DFT results

Compound	System	Method	Remark	Average length of the bonds undergoing the stretching vibration [Å]	k∥ (Cartesian, interatomic, along the bond) [eV/Å²]
α-cristobalite SiO2(101) surface with 4.9 single silanol groups per nm²	band of the Si-O stretch of OH bonded to Hf and Si (one mode per cell) at the reacting site after the step O-HfBr3* + H2O → O-HfBr2(OH)* + HBr (earlier: HfBr4 binds at O-H and loses Br as HBr), lateral cell size 1.6 nm²	r2SCAN+rVV10	the product may have lower forms	1.654	21.8